Experiment gives FeSi (P213) a = 4.476 Å (FeSi type (B20)). OFR2 gives naquite (FeSi) a lattice constant a of 4.404 Å. Experimentally, EuTe (Fm-3m) has a formation enthalpy of -389.9 kJ/mol. r2SCANh predicts that rock salt EuTe has a formation energy of -2.04 eV/atom. As measured, CeRh3 (Pm-3m) has a = 4.023 Å (Cu3Au type). PBE+D3 gives CeRh3 in Pm-3m a lattice constant a of 4.013 Å. In the lab, TiCr2 (P63/mmc) shows a = 4.9 Å (hP12). r2SCAN meta-GGA predicts that C14 TiCr2 in P63/mmc has a lattice constant a of 4.856 Å and a lattice constant c of 7.784 Å.